DFT results

MACE-MPA-0 (machine-learned potential) gives a neutral Si vacancy (8-fold site) in CaZn4Si3 [P4/mmm] (32-atom cell, from the pure elements) a ΔE<sub>f</sub> of 0.25 eV.
HSE06 predicts that Co substituting for Ga in orthorhombic LaGaO3 [Pnma] (1 in 8) (remark: doubtful: the run may have ended in a false, metastable or unconverged electronic or spin state) has an average distance from the impurity site to the 6 nearest atoms of 1.993 Å and a lattice volume change on a per-atom basis of 0.116 %.